First-principles data

compound	symmetry	case	theory	magnetization M [μB/atom]
Nb₃VSe₄Te₄	P3m1	ε_biax = +2% in the (10-10) plane	PBE+D3(BJ)	0.07
CoBrCl	-	sheet, +0.5% biaxial strain in its plane	PW91	1.00